Computed values

Crystal & Symmetry & Case & Theory & Remark & Result \\
\hline
La2PtP2 & P63/mmc & - & r2SCAN & - & average volume per atom 23.8 Å³/atom \\
NaHg₂LaP₂ & P3̄m1, no. 164 & - & PET-OMAD-S (machine-learned potential) & doubtful: it relaxed to a cell whose proportions differ from the given one's by over 8% & average volume per atom 21.6 Å³/atom \\
Ta₆HfRu & I4/mmm, no. 139 & - & PBEsol+DMFT & - & highest long-lived on-site d-electron moment in the paramagnetic (PM) phase 0.045 μ_B; largest instantaneous d-shell moment m_inst 1.537 μ_B; QP mass enhancement 1.009 \\
Mo₆IrRh & Pm3̄, no. 200 & - & r2SCAN & - & near-Fermi-level density of states (DOS, window half-width ≈ 0.2 eV) 1.194 states/eV per atom \\
YMn2Co2 & I4/mmm & - & vdW-DF2 & doubtful & calculated E_gap 0.00 eV \\
Hf₅MoNi₄ & P4/mmm, no. 123 & constrained to the Hf₅MoRu₄ lattice & HSE06 & - & near-Fermi-level density of states (DOS, window half-width ≈ 0.2 eV) 0.668 states/eV per atom \\
BeFe₂Si & Fm3̄m, no. 225 & - & r2SCAN & - & average volume per atom 9.7 Å³/atom \\
Ag₂AlInO₄ & P2/m, no. 10 & - & revM11 & - & calculated E_gap 8.00 eV \\
Ba₂EuSb₂ & P3̄m1, no. 164 & - & PBEsol & - & softest optical mode frequency at q = 0 (negative if unstable) 58.22 cm-1 \\
CeWO4 & C2/c & - & HSE06 & - & net spin moment 0.33 μB/atom \\
CdHgSSe & P3m1, no. 156 & -1.6% (0001) biaxial strain & r2SCAN & without LO-TO splitting & ω_max(Γ) 255 cm-1 \\
MgGeTeO₆ & P312, no. 149 & - & r2SCAN & - & C33 174.9 GPa; C44 61.74 GPa; polycrystalline Poisson's ratio ν (Hill average) 0.258; longitudinal sound speed in the polycrystalline material 6.725 km s⁻¹; S-wave velocity of the polycrystalline material 3.840 km s⁻¹; Debye temperature derived from elastic moduli 575.3 K \\